1. Au4Br9Cs4I3 (space group Amm2): PET-MAD-S 1.6 (machine-learned potential) bulk modulus 15 GPa
2. Al2Au4CuMg (space group R-3m): DFT (r2SCAN) volume 15.9 Å³ per atom
3. As2Ga6NP3 (space group Pm): DFT-PBEsol formation energy -0.29 eV per atom
4. C4HfMoZr2 (space group R3m): MACE-MPA-0 (machine-learned potential) volume 12.3 Å³ per atom
5. Co3Pd (space group I4/mmm): DFT (r2SCAN) lattice constant a 3.655 Å, lattice constant c 7.196 Å, density 9.783 g/cm³, mean distance to the nearest neighbour 2.564 Å, shortest distance between two atoms 2.564 Å
6. CoNi2PtSi2 (space group P4mm): DFT-PBEsol volume 11.8 Å³ per atom
7. (110)-oriented GaYb surface (space group Pm-3m), 10.0 Å slab: PET-OMat-S (machine-learned potential) surface energy 1.00 J/m²
8. (0001)-oriented bismuth(III) selenide surface (space group R-3c), 9.7 Å slab: MS-PBEl ionization potential 4.74 eV
9. (100)-oriented CGeSi surface (space group I-4m2), 10.0 Å slab: DFT-PBEsol (remark: doubtful) work function 4.54 eV
10. (001)-oriented Ni6Sc2Si surface (space group C2/m), 10.7 Å slab: DFT-PBEsol density of states within about 0.2 eV of the Fermi level 0.594 states/eV per atom
11. NbVMoAl (space group Ama2): DFT (r2SCAN) mean distance from Nb to its 14 nearest neighbours 2.902 Å
12. ScHf2Zn9 (space group C2/m), (100) surface, 8.4 Å film: DFT (r2SCAN) density of states within about 0.2 eV of the Fermi level 0.571 states/eV per atom
13. (10-10)-oriented IrPdRh surface (space group P-3m1), 9.4 Å slab: DFT-PBEsol work function 5.20 eV
14. (010)-oriented baddeleyite-type scandium oxyfluoride surface, 5.1 Å slab: hybrid DFT (HSE06) calculated smallest direct gap 3.529 eV
15. CsRbPdS2 (space group Imm2), (010) surface, 11.0 Å film: mTASK electron affinity 2.40 eV
16. Ta2NbC3 (space group P-3m1), (10-10) surface, 5.4 Å film: MS1 density of states within about 0.2 eV of the Fermi level 0.355 states/eV per atom
17. (100)-oriented silver thioarsenate surface (space group I-42m), 14.1 Å slab: DFT (r2SCAN) surface energy 0.36 J/m²
18. InNi2U2 (space group P4/mbm): hybrid DFT (HSE06) calculated band gap 0.00 eV
19. (100)-oriented Br4CaTl2 surface (space group C2/m), 12.2 Å slab: DFT (r2SCAN) calculated band gap 3.83 eV
20. (10-10)-oriented Ga2RuSc4Zn surface (space group R-3m), 6.7 Å slab: DFT-PBEsol work function 3.58 eV
21. Al3Au2CuHf3 (space group P-62m): DFT-PBEsol lowest optical phonon at the zone centre (negative if imaginary) 93.26 cm⁻¹
22. Gd2Ni12As7 (space group P-6), Ba substituting for Gd (18-fold site), 1 in 4: SevenNet-0 (machine-learned potential) substitution energy 2.03 eV
23. (100)-oriented As3BGa2 surface (space group I-4m2), 7.5 Å slab: DFT (r2SCAN) mean distance to the nearest neighbour 2.255 Å, distance between the film's outermost nuclei 6.131 Å, shortest distance between two atoms 2.032 Å
24. Ga2InSb3 (space group C2), In-site Mg, sublattice concentration 1/6: DFT (r2SCAN) (remark: doubtful: it includes the strain energy of another functional's geometry) substitution energy -0.43 eV
25. (100)-oriented Li2MgO4Ti surface (space group I-4m2), 6.0 Å slab: WC ionization potential 5.52 eV
26. Ag2Ca2ClITe2 (space group C2/m): SevenNet-l3i5+D3(BJ) (machine-learned potential) highest zone-centre vibration of the computed cell 209.3 cm⁻¹
27. (11-20)-oriented CCrMo surface (space group P3m1), 7.3 Å slab: DFT-PBEsol surface energy 3.48 J/m²
28. BiMg2N (space group R-3m): DFT-PBEsol lowest optical phonon at the zone centre (negative if imaginary) 44.94 cm⁻¹
29. (110)-oriented Co2Ni2Pd surface (space group I4/mmm), 3.6 Å slab: hybrid DFT (HSE06) (remark: doubtful: the cells may be in different spin or electronic states, so their differences needn't come from the stated change) work function 4.43 eV
30. AsTeU (space group P4/nmm), Te-site Bi, sublattice concentration 1/8: DFT (r2SCAN) (remark: doubtful: it includes the strain energy of another functional's geometry) substitution energy 1.89 eV
31. BaCaSe4Sr2 (space group P2/m), Se-site Te (next to 2 Ba, 1 Ca and 3 Sr), sublattice concentration 1/16: r²SCAN+D3(BJ)-ATM calculated widest gap near the Fermi level 2.388 eV, calculated gap between filled and empty levels 2.388 eV
32. (11-20)-oriented CHf2N3Ta2 surface (space group P-3m1), 6.1 Å slab: PET-OMat-S (machine-learned potential) surface energy 2.27 J/m²